First-principles data

Formula  Symmetry  Case  Functional  Remark  Result
trigonal CsF₆FeGa  No. 149  (112̄0) facet, 10.8 Å thin film  hybrid DFT (HSE06)  -  average nearest-neighbor distance 1.992 angstrom; distance between the top and bottom atomic planes of the slab 10.48 angstrom; minimum interatomic distance 1.764 angstrom
hexagonal Al₂B₆Mg  No. 191  (101̄0) facet, 13.6 Å thin film  DFT (r2SCAN)  -  average nearest-neighbor distance 1.934 angstrom; distance between the top and bottom atomic planes of the slab 12.31 angstrom; minimum interatomic distance 1.667 angstrom
TiNiSi-type CoGeMn  -  (001) facet, 10.5 Å thin film  DFT (PBEsol)  -  average nearest-neighbor distance 2.374 angstrom; distance between the top and bottom atomic planes of the slab 9.310 angstrom; minimum interatomic distance 2.256 angstrom
CaCoSb2  P4/nmm  (101) surface, 7.8 Å film  DFT (r2SCAN)  -  average nearest-neighbor distance 2.742 angstrom; distance between the top and bottom atomic planes of the slab 6.717 angstrom; minimum interatomic distance 2.475 angstrom
TiRuRhAl  F-43m  (110) surface, 10.6 Å film  DFT (r2SCAN)  -  average nearest-neighbor distance 2.560 angstrom; distance between the top and bottom atomic planes of the slab 8.732 angstrom; minimum interatomic distance 2.485 angstrom
orthorhombic GaO₃V  No. 63  (010) facet, 12.1 Å thin film  hybrid DFT (HSE06)  not the ground state  average nearest-neighbor distance 1.867 angstrom; distance between the top and bottom atomic planes of the slab 10.29 angstrom; minimum interatomic distance 1.823 angstrom
tetragonal AuMoTi₂  No. 123  (110) facet, 11.3 Å thin film  DFT (r2SCAN)  -  average nearest-neighbor distance 2.663 angstrom; distance between the top and bottom atomic planes of the slab 8.996 angstrom; minimum interatomic distance 2.589 angstrom
orthorhombic Fe₇Mn  No. 65  (100) facet, 6.9 Å thin film  DFT (PBEsol)  doubtful  average nearest-neighbor distance 2.394 angstrom; distance between the top and bottom atomic planes of the slab 5.971 angstrom; minimum interatomic distance 2.356 angstrom
BaCuMnSe3  Cmcm  (110) surface, 7.6 Å film  DFT (r2SCAN)  -  average nearest-neighbor distance 2.529 angstrom; distance between the top and bottom atomic planes of the slab 6.975 angstrom; minimum interatomic distance 2.290 angstrom
hexagonal Al₃Hf₃Ir₂Rh  No. 189  (101̄0) facet, 6.2 Å thin film  DFT (r2SCAN)  -  average nearest-neighbor distance 2.569 angstrom; distance between the top and bottom atomic planes of the slab 4.619 angstrom; minimum interatomic distance 2.467 angstrom
tetragonal HfMgPdZr  No. 99  (110) facet, 13.8 Å thin film  DFT (r2SCAN)  -  average nearest-neighbor distance 2.820 angstrom; distance between the top and bottom atomic planes of the slab 11.70 angstrom; minimum interatomic distance 2.695 angstrom
Ag₃Au₂  -  slab cut parallel to the (0001) plane, approximately 12 Å thick, {111} in cubic notation, with copper replacing the outermost silver  DFT (PBEsol)  -  average nearest-neighbor distance 2.670 angstrom
Cs2MoOF5  I4mm  (100) surface, 9.7 Å film  hybrid DFT (HSE06)  -  average nearest-neighbor distance 2.155 angstrom; distance between the top and bottom atomic planes of the slab 9.132 angstrom; minimum interatomic distance 1.685 angstrom
rhombohedral Mn₇Nb₆  No. 166  (101̄1) facet, 12.4 Å thin film  DFT (PBEsol)  -  average nearest-neighbor distance 2.503 angstrom; distance between the top and bottom atomic planes of the slab 11.76 angstrom; minimum interatomic distance 2.295 angstrom
Ta5Pd  Cmmm  (100) surface, 9.2 Å film  DFT (r2SCAN)  -  average nearest-neighbor distance 2.762 angstrom; distance between the top and bottom atomic planes of the slab 6.933 angstrom; minimum interatomic distance 2.681 angstrom
orthorhombic Co₆HfZn₅  No. 65  (010) facet, 12.2 Å thin film  DFT (PBEsol)  -  average nearest-neighbor distance 2.456 angstrom; distance between the top and bottom atomic planes of the slab 10.40 angstrom; minimum interatomic distance 2.440 angstrom